{"compound": "reaction OsF₆(g) → OsF₅(g) + F(g)", "method": "r2SCAN-D4//ωB97X-D3(BJ)", "remark": "not checked against measurements", "bond dissociation energy at 0 K [eV]": 3.96}
{"compound": "NH₂/NH-terminated amorphous Si₃N₄ (4.3 NH₂/nm², 4.3 NH/nm²)", "system": "reaction NH2* + OctSH → C8H17S* + NH3 (OctSH = 1-octanethiol), slab cell with a surface area of 2.33 nm²", "method": "optB88-vdW//r2SCAN+rVV10", "remark": "not checked against measurements; its edge-sharing tetrahedra may be unusually reactive; one patch of a glass that a learned potential made; the slab has a lower form", "reaction energy (from the separated reactants to the adsorbed products) [eV]": -1.17, "reaction energy (from the separated reactants to the separated products) [eV]": -0.61, "desorption energy of the gaseous product [eV]": 0.55}
{"compound": "the fcc Rh(111) / 4 atomic planes of rock-salt TiN(001) / fcc Rh(111) junction", "system": "listed from the bottom up, matched at 16:11:16 surface cells, strained by up to 1.6%, each crystal's close-packed rows turned from the last one's by 4° then 4°, the two leads twinned", "method": "r2SCAN meta-GGA", "remark": "this method missed its lab check; an idealized interface; it has moments that may be an artifact", "work of adhesion (between the TiN and the upper Rh) [J/m²]": 2.12}
{"compound": "nitrogen substituting for oxygen in amorphous indium gallium zinc oxide (In:Ga:Zn = 2:3:1)", "system": "O site originally coordinated by Ga (1.98 Å) and three In (2.14, 2.20 and 2.28 Å)", "method": "HSE06 hybrid DFT", "remark": "a learned potential made the glass; not checked against measurements, and a related check on crystals missed; the RPA puts such levels lower in energy; one site in one model", "transition level below conduction band (+1/-1) [eV]": 0.82}
{"compound": "amorphous indium gallium oxide with an atomic In:Ga ratio of 3:1", "system": "Ga atom (bonded to 4 O; 3.54 Å from the defect) at interstitial H (charge -1; as H on metal; nearest metals Ga at 1.5 Å, Ga at 3.0 Å, In at 3.0 Å, Ga at 3.1 Å and Ga at 3.2 Å)", "method": "LAK on r2SCAN geometries", "remark": "such values missed their lab check; a learned potential made the glass; usually not the lowest form at this charge", "quadrupole coupling C_Q of ⁷¹Ga [MHz]": 15.2}
{"compound": "alpha-Al₂O₃", "system": "As_Al, charge +1, spin 1/2, about C3 symmetry, nucleus: Al with 6 O at 1.83 to 1.98 Å, 3.53 Å from the atom with the most spin, mean of 3 alike", "method": "r2SCAN on HSE06 geometries", "remark": "this charge is never the stable one", "quadrupole coupling eQVzz/h of ²⁷Al [MHz]": 2.62, "net spin on the atom (in its Voronoi cell) [electrons]": 0.002}
{"compound": "amorphous SiO2 of low density", "system": "reaction Si-O + HF → Si-F + H-O of one molecule with one Si-O bond, at one 1.61 Å bond picked for a low transition state, with the attacked Si bonded to 4 O, and the leaving O to 2 Si at an angle of 125° to the bond", "method": "r2SCAN on r2SCAN+rVV10 geometries", "remark": "not checked against measurements; the glass is a bond-switching model", "energy of the molecule beside the bond before it reacts (relative to the free gas and the empty glass) [eV]": -0.18}
{"compound": "4H-SiC", "system": "Ge_Si-Vac_C pair, 4H polytype, charge -1, spin 1/2, on the hexagonal site of C and the hexagonal site of Si, about C1 symmetry, nucleus: Si with 4 C at 1.88 to 1.90 Å, 3.09 Å from the atom with the most spin", "method": "DD-PBE0 on HSE06 geometries", "remark": "the isotropic part lacks core polarization", "isotropic ²⁹Si hyperfine coupling a [MHz]": -32.0, "axial ²⁹Si hyperfine coupling b (A∥ = a + 2b) [MHz]": -3.08}
{"compound": "amorphous InGaZnO₄", "system": "O vacancy (charge +1; the missing O was bonded to 3 In and 1 Ga; nearest metals In at 2.1 Å, In at 2.2 Å, In at 2.3 Å, Ga at 2.3 Å and Ga at 3.3 Å)", "method": "LAK on r2SCAN geometries", "remark": "not checked against measurements; a learned potential made the glass; it may ionize in a larger cell; this form is never the stable one in HSE06", "standard deviation of the whole ESR pattern from In, Ga and H hyperfine splittings [mT]": 196.2, "standard deviation of the whole ESR pattern from In, Ga and H hyperfine splittings (without the nucleus that adds most) [mT]": 85.9, "participation ratio of the spin (as a share of a cell of about 170 atoms)": 0.082}
{"compound": "Ge", "system": "Mgᵢ", "method": "HSE06 hybrid DFT", "remark": "a lower state may be missing; a further charge may be stable; this method missed its lab check", "highest stable charge [e]": 2, "lowest stable charge [e]": 0.00}
{"compound": "monoclinic HfO2", "space_group": "P21/c", "system": "interstitial Ti, net spin 1 μB at charge +1 and 0 μB at charge 0", "method": "DD-r2SCAN", "remark": "the spin is unsure; such values missed their lab check", "vertical emission energy if radiative (electron capture at charge +1) [eV]": 0.21, "vertical photoionization energy (electron release from charge 0) [eV]": 1.93}
{"compound": "formation of Rh(CH₂CHCH₂)(C₂H₅)I(CO)₂ from Rh(CH₂CHCH₂)(CO)₂ and CH₃CH₂I by gas-phase oxidative addition", "method": "ωB97M-V//ωB97X-D3(BJ)", "remark": "this method missed its lab check on activation energies; backside and radical paths weren't searched", "activation enthalpy at 298 K (from separated reactants, singlet path) [kJ/mol]": 145.1}
{"compound": "Cl-precovered Mo(110) (8.9 Cl per nm²) with adsorbed Si₂H₆", "system": "lateral cell area: 1.12 nm²", "method": "rev-vdW-DF2", "remark": "this method missed its lab check on clean surfaces; an adsorbed state may be short-lived", "adsorption energy (negative if bound) [eV]": -0.30}
{"compound": "aqueous [Pd(H2O)4]²⁺", "system": "square planar, singlet", "method": "ωB97M-V/SMD//B3LYP-D4 with 12 explicit outer waters", "remark": "a structure keeps a stray imaginary mode", "mean total intrinsic atomic orbital charge on the outer waters [e]": 0.70}
{"compound": "N₂H₄* + I* → NH₂NH* + HI* step on the (100) surface of TiN with mixed N/Ti termination", "method": "harmonic transition-state theory on rev-vdW-DF2", "remark": "this method missed its lab check on barriers", "log10 of the backward rate constant in s⁻¹ (300 °C, per site at unit coverages)": 13.0}
{"compound": "amorphous multicomponent oxide with In, Ga and Zn cations in a mole ratio of 1:1:2", "system": "O atom (bonded to 1 In, 1 Ga and 2 Zn; 3.37 Å from the defect) at an O vacancy holding two H (charge +2; as one H on metal and a hydroxyl; the missing O was bonded to 2 In and 2 Zn; nearest metals In at 2.0 Å, Zn at 2.5 Å, In at 2.8 Å, Zn at 3.1 Å and Zn at 3.5 Å)", "method": "LAK on r2SCAN geometries", "remark": "such values missed their lab check; a learned potential made the glass", "quadrupole coupling C_Q of ¹⁷O [MHz]": 3.99}